Computed values

Within DFT-r2SCAN, an unsaturated Ga bond with As_2O back-bonds near the interface of Al2O3 on cation-terminated In0.5Ga0.5As(001) (0.5 Å into the In0.5Ga0.5As from interface 1, the upper cation-terminated (001) face of In0.5Ga0.5As against Al2O3, total charge +1, reaction: Ga-H + H in a bond of the channel → bare Ga + H2) (remark: one path at one site in one model; the bonds that change differ from those named; not checked against measurements) is found to have an ETS relative to isolated DB⁰ + H2(g) + h⁺ at the In0.5Ga0.5As VBM of 0.50 eV.